First-principles data

cubic KNa (space group Pm-3m, No. 221) / DFT-PBE (remark: doubtful) / ΔE_mix vs. Im-3m K and Im-3m Na: -3.501 meV/atom